reaction [Fe(H2O)6]³⁺ + C6H4NO2⁻ ⇌ [Fe(C6H4NO2)(H2O)4]²⁺ + 2 H2O in aqueous solution, ligand, in any protonation state: picolinate; ωB97M-V/SMD//B3LYP-D4 with no outer waters (remark: this method missed its lab check; the method's mean absolute error on like measurements is 8.1 log units); log10 of the stability constant at 25 °C: 19.7; standard molar Gibbs energy of reaction at 25 °C: -112.3 kJ mol⁻¹
the reaction Zn(Me-amd)(C2H5)* → Zn(Me-amd)* + C2H5* on Ru(0001), Me-amd: N,N'-dimethylacetamidinate; rev-vdW-DF2 (remark: this method missed its lab check; no saddle, as the path falls straight to the products; a reactant or product has no intact minimum); barrier along the proposed path, relative to the gas-phase reactant: -2.90 eV
CH3CH(CH3)NCCHNC(CH3)CH3 adsorbed on the Co/Si-terminated CoSi(100) surface; rev-vdW-DF2 (remark: this method missed its lab check); adsorption energy (negative values indicate binding): -3.63 eV; reaction energy to form it from the gases CH4, NH3 and H2: 6.21 eV
wurtzite zinc(II) oxide (P63mc, No. 186), In_Zn, charge state +1, free-carrier scattering neglected, defect concentration 1 × 10²⁰ cm⁻³; HSE06 (partly with r²SCAN force constants) + T-matrix and Boltzmann transport (remark: the same calculation in r2SCAN missed its lab check on dopants that give free carriers; the defect's scattering is probably a little low); κL (⊥ c, 300 K): 41.9 W/(m·K); phonon thermal conductivity parallel to the c-axis at room temperature: 42.2 W/(m·K)
tetragonal copper dialuminide (I4/mcm, No. 140), Ta_Cu; PBEsol on r²SCAN geometries (remark: not checked against measurements); E_sol(Ta), μ_Ta = E_bulk(Ta), μ_Cu = E_bulk(Cu): 2.01 eV
Ca-doped polar orthorhombic HfO2 (Pca2₁) with Ca on 3.12% of cation sites and charge-compensating vacancies on 1.56% of O sites, (111) thin film under 0% epitaxial strain, equal biaxial, one Hf31CaO63 SQS supercell, single-domain, Cartesian 1 along the longest lattice vector of the polar cell, 3 along +P with fluorite as the zero of polarization; r²SCAN+rVV10 (remark: not checked against measurements); stiffness coefficient C44: 93 GPa; stiffness coefficient C55: 90 GPa; stiffness coefficient C66: 128 GPa
hydrogen-passivated Si0.5Ge0.5(100)-2×1 surface (one H on each dimer atom), O atom (in C4H12HfO4; bonded to C and Hf, and to Si of the surface) of reacted Hf(OMe)4 (inserted into a surface Ge-Si bond), at a coverage of 0.82/nm²; HSE06 ΔSCF on r²SCAN+rVV10 geometries (remark: not checked against measurements; one random arrangement of the alloy; other products may be lower); ΔBE(O 1s) vs. O bonded to C and Hf in Hf(OMe)4(g): 0.76 eV
surface reaction CNH_ads → NH_ads + C_ads at the Al-terminated (110) surface of Al3Ta; RPBE//rev-vdW-DF2 (remark: not checked against measurements); reaction energy for separately adsorbed reactants and products: -0.47 eV